Computed values

Crystal & Space group & Case & Functional & Result \\
\hline
AuAg2Bi2 & Cmce & -2.4% biaxial strain in the (100) plane & PET-OMAD-S (machine-learned potential) & energy relative to the unstrained cell 11.58 meV/atom; mean in-plane stress, positive in tension -3.786 GPa \\
orthorhombic GaB$_2$As$_3$ & Imm2 & +0.5% biaxial strain parallel to (001) & PET-OMat-S (machine-learned potential) & energy relative to the unstrained cell 0.525 meV/atom; mean in-plane stress, positive in tension 0.965 GPa \\
trigonal ordered Ge$_{0.625}$Si$_{0.375}$ & P3m1 & +2% biaxial strain parallel to (0001) & Tersoff (force field) & energy relative to the unstrained cell 10.02 meV/atom; mean in-plane stress, positive in tension 3.640 GPa \\
monoclinic ordered Sc$_{0.8}$Al$_{0.2}$N & C2/m & +1% biaxial strain parallel to (010) & PBE & energy relative to the unstrained cell 2.973 meV/atom; mean in-plane stress, positive in tension 4.481 GPa \\
orthorhombic Cu$_2$NiSn & Amm2 & uniaxial strain ∥ [010]: +2.4%, transverse dimensions constant & SevenNet-0 (machine-learned potential) & energy relative to the unstrained cell 3.901 meV/atom; uniaxial stress, positive in tension 3.656 GPa \\
AlIn3O6 & R3 & -2.4% biaxial strain in the (11-20) plane & SevenNet-l3i5 (machine-learned potential) & energy relative to the unstrained cell 11.71 meV/atom; mean in-plane stress, positive in tension -6.751 GPa \\
spinel cobalt(II,III) sulfide & - & +1% biaxial strain parallel to (001) & PET-MAD-S 1.6 (machine-learned potential) & energy relative to the unstrained cell 2.147 meV/atom; mean in-plane stress, positive in tension 2.384 GPa \\
orthorhombic Mg$_2$ZrO$_4$ & Imma & +1% uniaxial strain parallel to [010] & PBEsol & energy relative to the unstrained cell 0.849 meV/atom; uniaxial stress, positive in tension 2.448 GPa \\
ω-titanium & - & +1% uniaxial strain parallel to [11$\bar{2}$0] & GFN1-xTB (tight binding) & energy relative to the unstrained cell 1.224 meV/atom; uniaxial stress, positive in tension 1.613 GPa \\
tetragonal Li$_2$La$_2$Ti$_3$O$_{10}$ & I4/mmm & -2% biaxial strain parallel to (110) & PBEsol & energy relative to the unstrained cell 7.500 meV/atom; mean in-plane stress, positive in tension -5.029 GPa \\
trigonal BaAg$_2$S$_2$ & P$\bar{3}$m1 & +3% (10$\bar{1}$0) biaxial strain, out-of-plane dimension fixed & PBEsol & energy relative to the unstrained cell 17.24 meV/atom; mean in-plane stress, positive in tension 3.729 GPa \\
Ge2As2Te5 & P-3m1 & -2% biaxial strain in the (0001) plane & rev-vdW-DF2 & energy relative to the unstrained cell 6.252 meV/atom; mean in-plane stress, positive in tension -1.869 GPa \\
rhombohedral silver indium ditelluride & R3m & +0.8% biaxial strain parallel to (11$\bar{2}$0) & PET-MAD-S 1.6 (machine-learned potential) & energy relative to the unstrained cell 0.730 meV/atom; mean in-plane stress, positive in tension 0.405 GPa \\
SnSi9 & R3m & +1.5% shear strain between [11-20] and [0001] & GFN1-xTB (tight binding) & energy relative to the unstrained cell 0.543 meV/atom; shear stress 0.506 GPa \\
rhombohedral ordered In$_{0.8}$Al$_{0.2}$P$_{0.6}$As$_{0.4}$ & R3m & -0.8% biaxial strain parallel to (0001) & GFN1-xTB (tight binding) & energy relative to the unstrained cell 1.144 meV/atom; mean in-plane stress, positive in tension -0.910 GPa \\
tetragonal CsPbBr$_2$Cl & P4/mmm & -0.8% biaxial strain parallel to (100) & SevenNet-0+D3(BJ) (machine-learned potential) & energy relative to the unstrained cell 0.897 meV/atom; mean in-plane stress, positive in tension -0.459 GPa \\
orthorhombic PdZnPb$_8$ & C222 & +2.4% biaxial strain parallel to (010) & PET-OMAD-S (machine-learned potential) & energy relative to the unstrained cell 4.824 meV/atom; mean in-plane stress, positive in tension 1.152 GPa \\
monoclinic ordered Sc$_{0.75}$Al$_{0.25}$N & C2/m & [100], [010] shear strain component = +6.75% & PBE & energy relative to the unstrained cell 19.56 meV/atom; shear stress 8.680 GPa \\
TaNbO5 & Pmn21 & -1.5% biaxial strain in the (001) plane & SevenNet-0 (machine-learned potential) & energy relative to the unstrained cell 4.949 meV/atom; mean in-plane stress, positive in tension -3.782 GPa \\
cubic ordered Sn$_{0.125}$Si$_{0.875}$ & P$\bar{4}$3m & +0.5% biaxial strain parallel to (001) & MACE-MPA-0 (machine-learned potential) & energy relative to the unstrained cell 0.425 meV/atom; mean in-plane stress, positive in tension 0.611 GPa \\
orthorhombic ordered PbZr$_{0.5}$Ti$_{0.5}$O$_3$ & Pmm2 & +1% biaxial strain parallel to (001) & PBEsol & energy relative to the unstrained cell 1.598 meV/atom; mean in-plane stress, positive in tension 1.906 GPa \\
ScSbSeTe$_2$ & - & sheet, in-plane ε$_{xx}$ = ε$_{yy}$ = -1.2% & PBEsol & energy relative to the unstrained cell 2.509 meV/atom; mean in-plane stress, positive in tension -1.073 N/m \\
SiO2 & P6222 & +1% uniaxial strain along [0001] & CHGNet 0.3.0 (machine-learned potential) & energy relative to the unstrained cell 0.352 meV/atom; uniaxial stress, positive in tension 0.825 GPa \\
RbNbF3 & Pm-3m & +2.4% uniaxial strain along [110] & CHGNet 0.3.0 (machine-learned potential) & energy relative to the unstrained cell 1.072 meV/atom; uniaxial stress, positive in tension 0.660 GPa \\